Simulation summary

r2SCAN + a Boltzmann size-effect model predicts that D019 SnNi$_3$ (single-crystalline, (10$\bar{1}$1) top surface, in-plane current with I ⟂ [$\bar{1}$2$\bar{1}$0], specularity parameter p = 0 at all surfaces) (remark: not checked against measurements; its bulk resistivity comes from a calculation that missed its lab check) has a ρ(295 K) of a square wire, w = h = 5 nm of 40.6 uOhm cm, a ρ(295 K) of a square wire, w = h = 10 nm of 26.4 uOhm cm and a ρ(295 K) of a square wire, w = h = 20 nm of 19.1 uOhm cm.
PBE0-D3(BJ)//ωB97X-D3(BJ) predicts that the gas-phase dissociation AlMe2(OH) → AlMe2 + OH (remark: not checked against measurements) has a bond cleavage energy at 0 K of 5.37 eV.
PBEsol ΔSCF on r2SCAN+rVV10 geometries predicts that a C atom (in CH3; bonded to 3 H, and to O of the surface) of reacted CH2 (turned into CH3 (with H from the slab, on O)) on α-Al$_2$O$_3$ (0001) (hydroxylated, bridging OH: 15.3 nm⁻²) (areal coverage of 0.73 per square nanometer) (remark: not checked against measurements; other products may be lower) has a XPS chemical shift of C 1s vs. C bonded to 4 H in CH$_4$(g) of -0.62 eV.
one-shot HSE06 on r2SCAN+rVV10 orbitals and geometries predicts that a polar o-phase (Pca21) HfO$_2$ (010) film with 8 layers of metal ions and vacuum on both sides (polar axis: c, adsorbed H$_2$O: 2 per face, cell area: 26 Å²) (remark: not checked against measurements; sensitive to the arrangement of H) has a change in ionization potential relative to the bare film (from the bulk VBM, averaged over both surfaces) of -0.56 eV.
ωB97M-V//r2SCAN+rVV10 predicts that Ge2H6 adsorbed on a-SiO$_2$ with a surface OH coverage of 4.1 per nm² (supercell area of 1.45 nm²) (remark: not checked against measurements; one patch of a glass that a learned potential made; the slab has a lower form) has an energy of molecular adsorption, with negative values meaning bound of -0.58 eV.
DD-r2SCAN predicts that O$_{i}$ in MgO (energetically preferred configuration in each charge state) (remark: the supercell may bias an open shell's anisotropy; not checked against measurements) has a min. slope of formation energy vs. (001) biaxial tensile strain across orientational variants of the defect, q = +1, E$_F$ = VBM of -252 meV/%, a max. slope of formation energy vs. (001) biaxial tensile strain across orientational variants of the defect, q = +1, E$_F$ = VBM of -185 meV/%, a dE_f/dε for uniaxial stress ∥ [110] (ε > 0 in tension, q = +1, E$_F$ = E$_{VBM}$, min. over orientations) of -137 meV/% and a formation energy change per unit tensile strain under [110] uniaxial stress, highest value over orientations, q = +1, E$_F$ at the valence band maximum of -68 meV/%.
HSE06 predicts that the Ge$_{Al}$-H$_{i}$ complex in AlN (energetically preferred configuration in each charge state) (remark: the pair may not be bound; not checked against measurements) has an ε(0/2−) − E$_v$ of 5.11 eV, a pressure coefficient of the (0/-2) transition level relative to the valence band maximum of 31 meV/GPa and a pressure coefficient of the (0/-2) transition level relative to the conduction band, as depth below the CBM of 13 meV/GPa.
r²SCAN predicts that an O atom (bonded to 2 In and 1 Ga; 2.85 Å from the defect) at an O vacancy (charge 0; the missing O was bonded to 1 In and 2 Ga; nearest metals Ga at 1.4 Å, Ga at 1.6 Å, In at 2.6 Å, In at 3.8 Å and In at 3.9 Å) in amorphous In-Ga mixed oxide with a molar In-to-Ga ratio of 1:1 (remark: such values missed their lab check; a learned potential made the glass) has a ¹⁷O NMR quadrupolar coupling parameter C_Q of 4.30 MHz and a η$_Q$ of 0.46.
ωB97X-D3(BJ) predicts that gaseous ZnEt2(NCMe)⁺ (doublet, cation of: (acetonitrile)diethylzinc) has a shortest center-to-ligand Zn-C distance of 1.963 Å, a longest center-to-ligand Zn–C distance of 2.239 Å, a Zn–N distance of 2.000 Å, a C–Zn–C valence angle of 110 deg, a smallest ∠(C–Zn–N) of 103 deg and a largest carbon–zinc–nitrogen bond angle of 147 deg.
r²SCAN gives a Ga atom (bonded to 4 O; to 5 O without the defect; 2.61 Å from the defect) at interstitial H (charge -1; as a hydroxyl; nearest metals Ga at 2.5 Å, Ga at 2.6 Å, Ga at 2.6 Å, Ga at 2.7 Å and Ga at 2.8 Å) in amorphous Ga-Zn oxide (Ga:Zn = 5:1) (remark: such values missed their lab check; a learned potential made the glass; metals trap two of the electrons, and in HSE06 such forms are almost never as stable as charge +1) a NQCC C_Q for Ga-71 of -20.4 MHz and a η$_Q$ of 0.46.
PBEsol gives Mg (P6$_3$/mmc) a cohesive energy per atom of 1.72 eV/atom. Measurements on Mg (hcp, P63/mmc) find a cohesive energy of 35.6 kcal/mol (heat of sublimation).
HSE06 (relaxed in HSE06) predicts that an intact O$_2$ molecule in the interstitial space of amorphous In–Ga–Zn oxide (In/Ga/Zn = 1/3/6) (at a site next to a void, relaxing in charge state 0 to triplet O$_2$ with one O–Zn bond of 2.43 Å and the other O not bonded to any metal) (remark: a learned potential made the glass; not checked against measurements, and a related check on crystals missed; one site in one model) has an E$_c$ − ε(0/2−) of 0.65 eV, an E$_c$ − ε(0/1−) of 0.96 eV and an E$_c$ − ε(1−/2−) of 0.33 eV.